Simulation summary

- tetragonal SnGa2Te in I-42d, #122: HSEsol+SOC cell volume per atom 29.1 Å^3/atom
- trigonal TiZrHfSe6 in P312, #149: DFT-LDA cell volume per atom 22.0 Å^3/atom
- hexagonal BaO in P6_3/mmc, #194: DFT-LDA cell volume per atom 23.8 Å^3/atom
- tetragonal Pt4ZrMg2Ge in P4/mmm, #123: GGA-PBEsol cell volume per atom 16.0 Å^3/atom
- Ta2Ti2GeSi in P4mm: SevenNet-0 (machine-learned potential) cell volume per atom 16.4 Å^3/atom
- CaZn4SeTe4 in Imm2: r2SCAN+D3(BJ) cell volume per atom 29.4 Å^3/atom
- hexagonal Ga2PdAgTi2 in P-6m2, #187: PET-OMAD-S (machine-learned potential) cell volume per atom 15.3 Å^3/atom
- rhombohedral AgCu3ScMg in R3m, #160: r2SCAN-L cell volume per atom 15.7 Å^3/atom